DFT results

compound & case & functional & remark & result \\
\hline
gaseous Si(NH2)⁻ & triplet, anion of: amidosilicon & PBE0-D3(BJ)//ωB97X-D3(BJ) & the singlet is spin-contaminated, so the true gap may differ much; a ground state's spin is unsure; the ion is at best metastable & ΔE_elec(singlet − triplet) 0.10 eV \\
gaseous Ru(NMe2)2 & name: bis(dimethylamido)ruthenium & r²SCAN-D4//ωB97X-D3(BJ) & the singlet is spin-contaminated, so the true gap is probably about twice this & ΔE_elec(singlet − triplet) 0.25 eV \\
gaseous ZrCl(NMe2) & name: chloro(dimethylamido)zirconium & PBE0-D3(BJ)//ωB97X-D3(BJ) & the singlet is spin-contaminated, so the true gap may differ much; a ground state's spin is unsure & ΔE_elec(singlet − triplet) 0.09 eV \\
gaseous Sn(acac)⁻ & triplet, anion of: (acetylacetonato)tin & PBE0-D3(BJ)//ωB97X-D3(BJ) & the singlet is spin-contaminated, so the true gap is probably about twice this; a ground state's spin is unsure & ΔE_elec(singlet − triplet) 0.04 eV \\
gaseous Nb(NMe2)2⁺ & triplet, cation of: bis(dimethylamido)niobium & ωB97M-V//ωB97X-D3(BJ) & the singlet is spin-contaminated, so the true gap is probably about twice this & ΔE_elec(singlet − triplet) 0.23 eV \\
gaseous IrMeCl2 & name: dichloro(methyl)iridium & B2GP-PLYP-D3(BJ)//ωB97X-D3(BJ) & the singlet is spin-contaminated, so the true gap is probably about twice this & ΔE_elec(singlet − triplet) 0.32 eV \\
gaseous TiCl⁺ & triplet, cation of: titanium monochloride & r²SCAN-D4//ωB97X-D3(BJ) & the singlet is spin-contaminated, so the true gap is probably about twice this & ΔE_elec(singlet − triplet) 0.43 eV \\
gaseous IrH & name: iridium monohydride & B2GP-PLYP-D3(BJ)//ωB97X-D3(BJ) & the singlet is spin-contaminated, so the true gap is probably about twice this & ΔE_elec(singlet − triplet) 0.26 eV \\
gaseous RhO3⁻ & triplet, anion of: rhodium trioxide & PBE0-D3(BJ)//ωB97X-D3(BJ) & the singlet is spin-contaminated, so the true gap is probably about twice this & ΔE_elec(singlet − triplet) 0.37 eV \\
gaseous MoCl4(OEt)⁻ & triplet, anion of: tetrachloro(ethoxo)molybdenum & B2GP-PLYP-D3(BJ)//ωB97X-D3(BJ) & the singlet is spin-contaminated, so the true gap is probably about twice this & ΔE_elec(singlet − triplet) 0.37 eV \\
gaseous TiCl2(OEt)⁻ & triplet, anion of: dichloro(ethoxo)titanium & PBE0-D3(BJ)//ωB97X-D3(BJ) & the singlet is spin-contaminated, so the true gap may differ much & ΔE_elec(singlet − triplet) 0.25 eV \\
gaseous Se(iPr)⁺ & triplet, cation of: isopropylselenium & B2GP-PLYP-D3(BJ)//ωB97X-D3(BJ) & the singlet is spin-contaminated, so the true gap is probably about twice this & ΔE_elec(singlet − triplet) 0.42 eV \\
gaseous Rh(hfac) & name: (hexafluoroacetylacetonato)rhodium & PBE0-D3(BJ)//ωB97X-D3(BJ) & the singlet is spin-contaminated, so the true gap may differ much; a ground state's spin is unsure & ΔE_elec(singlet − triplet) 0.06 eV \\
gaseous MoCl3(OEt) & name: trichloro(ethoxo)molybdenum & r²SCAN-D4//ωB97X-D3(BJ) & the singlet is spin-contaminated, so the true gap is probably about twice this & ΔE_elec(singlet − triplet) 0.39 eV \\
gaseous WO(OH)⁺ & triplet, cation of: hydroxooxotungsten & r²SCAN-D4//ωB97X-D3(BJ) & the singlet is spin-contaminated, so the true gap is probably about twice this & ΔE_elec(singlet − triplet) 0.16 eV \\
gaseous Ni(EtCp)(OH) & name: (ethylcyclopentadienyl)(hydroxo)nickel & r²SCAN-D4//ωB97X-D3(BJ) & the singlet is spin-contaminated, so the true gap is probably about twice this & ΔE_elec(singlet − triplet) 0.39 eV \\
gaseous Ga(PH3)⁻ & triplet, anion of: (phosphine)gallium & r²SCAN-D4//ωB97X-D3(BJ) & the singlet is spin-contaminated, so the true gap is probably about twice this & ΔE_elec(singlet − triplet) 0.12 eV \\
gaseous RhFCl2 & name: dichlorofluororhodium & PBE0-D3(BJ)//ωB97X-D3(BJ) & - & ΔE_elec(singlet − triplet) 0.34 eV; quintet–triplet electronic energy gap (EQ − ET) 0.47 eV \\
gaseous W(NH2)3⁺ & triplet, cation of: triamidotungsten & ωB97M-V//ωB97X-D3(BJ) & a ground state's spin is unsure & ΔE_elec(singlet − triplet) 0.10 eV \\
gaseous TaS⁻ & triplet, anion of: tantalum monosulfide & r²SCAN-D4//ωB97X-D3(BJ) & the singlet is spin-contaminated, so the true gap is probably about twice this & ΔE_elec(singlet − triplet) 0.17 eV \\
gaseous WFCl & name: chlorofluorotungsten & ωB97M-V//ωB97X-D3(BJ) & the singlet is spin-contaminated, so the true gap is probably about twice this; a ground state's spin is unsure & ΔE_elec(singlet − triplet) 0.35 eV \\
gaseous CrOCl3⁻ & triplet, anion of: trichlorooxochromium & B2GP-PLYP-D3(BJ)//ωB97X-D3(BJ) & the singlet is spin-contaminated, so the true gap is probably about twice this & ΔE_elec(singlet − triplet) 0.35 eV \\
gaseous WOCl⁺ & triplet, cation of: chlorooxotungsten & r²SCAN-D4//ωB97X-D3(BJ) & the singlet is spin-contaminated, so the true gap is probably about twice this & ΔE_elec(singlet − triplet) 0.22 eV \\
gaseous Mo(NtBu)H⁺ & triplet, cation of: (tert-butylimido)hydridomolybdenum & B2GP-PLYP-D3(BJ)//ωB97X-D3(BJ) & the singlet is spin-contaminated, so the true gap is probably about twice this; spin-contaminated & ΔE_elec(singlet − triplet) 0.01 eV \\
gaseous WHCl2⁺ & triplet, cation of: dichlorohydridotungsten & r²SCAN-D4//ωB97X-D3(BJ) & the singlet is spin-contaminated, so the true gap is probably about twice this & ΔE_elec(singlet − triplet) 0.26 eV \\
gaseous TiMe⁺ & triplet, cation of: methyltitanium & PBE0-D3(BJ)//ωB97X-D3(BJ) & the singlet is spin-contaminated, so the true gap is probably about twice this & ΔE_elec(singlet − triplet) 0.47 eV \\
gaseous RuMe(CO)⁺ & triplet, cation of: carbonyl(methyl)ruthenium & ωB97M-V//ωB97X-D3(BJ) & the singlet is spin-contaminated, so the true gap is probably about twice this & ΔE_elec(singlet − triplet) 0.34 eV \\
gaseous Sn(SiH3)⁻ & triplet, anion of: (silyl)tin & B2GP-PLYP-D3(BJ)//ωB97X-D3(BJ) & the singlet is spin-contaminated, so the true gap is probably about twice this & ΔE_elec(singlet − triplet) 0.22 eV \\
gaseous RuH3⁺ & triplet, rearranged, cation of: ruthenium trihydride & B2GP-PLYP-D3(BJ)//ωB97X-D3(BJ) & the singlet is spin-contaminated, so the true gap is probably about twice this & ΔE_elec(singlet − triplet) 0.31 eV \\
gaseous WCl2(NH2)⁺ & triplet, cation of: amidodichlorotungsten & PBE0-D3(BJ)//ωB97X-D3(BJ) & the singlet is spin-contaminated, so the true gap may differ much; a ground state's spin is unsure & ΔE_elec(singlet − triplet) 0.17 eV \\
gaseous Ni(OAc)⁺ & triplet, cation of: (acetato)nickel & PBE0-D3(BJ)//ωB97X-D3(BJ) & the singlet is spin-contaminated, so the true gap may differ much & ΔE_elec(singlet − triplet) 0.26 eV \\
gaseous V(OMe)2⁻ & triplet, anion of: dimethoxovanadium & PBE0-D3(BJ)//ωB97X-D3(BJ) & the singlet is spin-contaminated, so the true gap is probably about twice this & ΔE_elec(singlet − triplet) 0.40 eV \\